Formula	Symmetry	Case	Theory	Remark	Result
cubic Ba2NbMoO6	Fm-3m	P = 5 GPa	LDA	not the ground state	DOS near EF (about ±0.2 eV) 0.351 states/eV per atom; maximum local spin moment 0.000 Bohr magnetons
monoclinic Ir2Tl5	C2/c	-	HSE	-	calculated Eg 0.00 eV
Sc6Ni2Ga3Sn	I4mm	-	MACE-MPA-0 (machine-learned potential)	without LO-TO splitting	highest phonon wavenumber at q = 0 (without LO–TO splitting) 229 cm⁻¹
trigonal SrScAg2Ga2	P-3m1	uniaxially strained by +2.25% along [0001]	r²SCAN	-	volume 22.5 A^3/atom
Ti5Ga2C3	R-3m	-	PBEsol+DMFT	-	largest screened d-shell local moment in the paramagnetic phase 0.070 Bohr magnetons; largest instantaneous d-shell moment m_inst 1.550 Bohr magnetons; quasi-particle mass in units of the bare band mass 1.092
tetragonal VCo4Al3	P4/mmm	-	MACE-MPA-0 (machine-learned potential)	-	frequency of the lowest Γ-point optical mode (negative values denote imaginary frequencies) 104.5 cm⁻¹
La10Ag8LiZn	I4/mmm	-	SevenNet-0 (machine-learned potential)	-	elastic stiffness constant C44 9.82 GPa; Poisson's ratio (Voigt–Reuss–Hill average) 0.413; isotropic aggregate VP 2.922 km/s; polycrystalline transverse sound velocity 1.124 km/s; Debye temperature from elastic wave velocities 124.8 K
C2H5NO2	P1	at 4 GPa	LDA	-	calculated min. direct gap 4.882 eV
rhombohedral PbCd4Se5	R3m	-	HSE	-	calculated min. direct gap 1.764 eV
rhombohedral ordered Mg0.25Hg0.75S0.5Se0.5	R-3m	-	GGA-PBEsol	-	enthalpy of formation -0.40 eV/atom
monoclinic Rb2NbBr2I4	C2/m	-	r²SCAN	-	enthalpy of formation -1.37 eV/atom
monoclinic ZrPt2Se6	C2/m	biaxial ε∥ = -1.2%, (001) plane	rev-vdW-DF2	doubtful: the gap is so narrow that the bands may be inverted	hole eff. mass (directional harmonic avg.) 0.477 m_0